* gas-phase reaction AsH2(NHtBu) → AsH2(NH2) + Me2C=CH2: r²SCAN-D4//PBE0-D3(BJ) (remark: not checked against measurements) reaction enthalpy at 298 K 66.8 kJ/mol